First-principles data

RPBE run on Be5Co3 (Im-3m) finished: E_ads(H) from RPBE = -0.70 eV, adsorption energy of OH calculated with the RPBE functional = -0.95 eV
r2SCAN (on a learned potential's structures, which DFT didn't relax again where its forces were small, with any size correction from that potential's own relaxations) run on Ca2Ge3O8 (C2/m), ion: Cu, by: interstitial, directions: 1 finished: lowest energy barrier for long-range migration of interstitial Cu = 0.614 eV